Computed values

H2O/Ti5Si3(0001) with mixed Si/Ti termination
functional: rev-vdW-DF2
remark: the program warned about an electronic state
minimum bond length from adsorbed-species oxygen to surface titanium: 2.19 Å
O–H bond distance in the adsorbate: 0.98 Å